Calculated properties

Crystal  System  Theory  Remark  Harmonic wavenumber (intensity-weighted mean) [cm-1]
α-cristobalite SiO$_2$(101) surface with 4.9 single silanol groups per nm²  band of the Si-O stretch of OH bonded to Mo and Si (mixed with the bend of OH bonded to Si; motion of the slab's own bonds; 2 modes per cell) at the reacting site after the step Mo(CO)6 → Mo(CO)5* + CO, supercell cross-section 1.6 nm²  GGA-PBEsol  such values missed their lab check in r2SCAN+rVV10; the product may have lower forms  870